Calculated properties

| Crystal | Space group | System | Functional | Result |
|---|---|---|---|---|
| In3GaTe2Se2 | - | sheet, -2% uniaxial strain in its plane, at right angles to a shortest lattice vector | PET-OMAD-S (machine-learned potential) | total energy per atom referenced to zero strain 1.889 meV/atom; uniaxial stress as force per unit width (positive for tension) -0.840 N/m |
| La3Ti2AlO9 | P4/mmm, #123 | (100)-plane biaxial strain: +2% | PET-MAD-S 1.6 (machine-learned potential) | total energy per atom referenced to zero strain 9.925 meV/atom; mean in-plane normal stress in the tension-positive convention 6.586 GPa |